Calculated properties

With DFT-r2SCAN, we obtain for tetragonal Pd12Cr3Ti [P4/mmm] a magnetization M of 0.00 Bohr magnetons per atom.
With DFT-r2SCAN, we obtain for Sr2CuGe [P21/m] a magnetization M of 0.09 Bohr magnetons per atom.
With DFT-r2SCAN, we obtain for rhombohedral SrEu2As2O8 [R-3m] a magnetization M of 1.08 Bohr magnetons per atom.
With DFT-r2SCAN, we obtain for trigonal Ti3PO2 [P-3m1] a magnetization M of 0.00 Bohr magnetons per atom.
With r2SCAN+U, we obtain for tetragonal NpRb2I5Cl [I4mm] a magnetization M of 0.00 Bohr magnetons per atom.
With DFT-r2SCAN, we obtain for Mn2FeRu [I4/mmm] a magnetization M of 0.00 Bohr magnetons per atom.
With DFT-r2SCAN, we obtain for FeNi14Si [P4/mmm] a magnetization M of 0.73 Bohr magnetons per atom.
Calculations on triclinic RuKHCl6 [P-1] with r2SCAN+rVV10 yield a magnetization M of 0.00 Bohr magnetons per atom.
With r2SCAN+rVV10, we obtain for monoclinic USe2Cl2 [C2/m] a magnetization M of 0.00 Bohr magnetons per atom.
Calculations on monoclinic NiAgNa2O4 [P2/m] with r2SCAN+U yield a magnetization M of 0.12 Bohr magnetons per atom.
With DFT-r2SCAN, we obtain for NiPt2 [C2/m] a magnetization M of 0.00 Bohr magnetons per atom.
With r2SCAN+rVV10, we obtain for rhombohedral NpIn2KCl6 [R3] a magnetization M of 0.40 Bohr magnetons per atom.
Calculations on LiAc2CoO6 [I4/mmm] with r2SCAN+U yield a magnetization M of 0.00 Bohr magnetons per atom.
Calculations on Ba2BiZnO6 [Fm-3m] with DFT-r2SCAN yield a magnetization M of 0.10 Bohr magnetons per atom.
Calculations on monoclinic CeSr2I6 [C2/m] with r2SCAN+rVV10 yield a magnetization M of 0.22 Bohr magnetons per atom.
Calculations on hexagonal CrTiAs [P-62m] with DFT-r2SCAN yield a magnetization M of 0.70 Bohr magnetons per atom.
With r2SCAN+rVV10, we obtain for triclinic C20H22CuO4 [P-1] a magnetization M of 0.02 Bohr magnetons per atom.
Calculations on trigonal MnBiRbI6 [P312] with r2SCAN+U+rVV10 yield a magnetization M of 0.00 Bohr magnetons per atom.
With DFT-r2SCAN, we obtain for SrCu2GaS4 [I-42m] a magnetization M of 0.00 Bohr magnetons per atom.
Calculations on tetragonal GaCa3 [P4_2/n] with DFT-r2SCAN yield a magnetization M of 0.24 Bohr magnetons per atom.
Calculations on Na5Co2O5 [C2/c] with r2SCAN+U yield a magnetization M of 0.00 Bohr magnetons per atom.
With DFT-r2SCAN, we obtain for monoclinic CoCrY2Si2C [Cm] a magnetization M of 0.16 Bohr magnetons per atom.
Calculations on triclinic Pu4RbO12 [P-1] with r2SCAN+U yield a magnetization M of 0.41 Bohr magnetons per atom.
With DFT-r2SCAN, we obtain for monoclinic Al3AgY6 [P2_1/m] a magnetization M of 0.06 Bohr magnetons per atom.